Calculated properties

1. m-HfO2, technetium dopant on a hafnium site, charge 0, spin 3/2, about C1 symmetry, nucleus: O with 1 Tc at 1.97 Å and 2 Hf at 2.08 to 2.09 Å, 1.97 Å from the atom with the most spin: HSE ¹⁷O principal hyperfine coupling constant (smallest in magnitude) -1.53 MHz, ¹⁷O principal hyperfine coupling constant (middle by magnitude) 4.80 MHz, largest-magnitude principal value of the ¹⁷O hyperfine tensor -6.61 MHz, core-polarization contribution to the ¹⁷O isotropic hyperfine coupling constant 2.13 MHz